First-principles data

compound & case & method & remark & core-electron binding-energy shift of C 1s relative to C bonded to H and 2 C in aniline vapour, averaged over 5 such atoms [eV] \\
\hline
hydroxylated m-HfO2(-111) with 2.3 terminal OH, 2.3 bridging OH and 2.3 H2O per nm² & C atom (bonded to H and 2 C; one of 5 alike) of intact adsorbed aniline, θ = 0.76 nm⁻² & PBEsol ΔSCF on r²SCAN+rVV10 geometries & not checked against measurements & -0.11 \\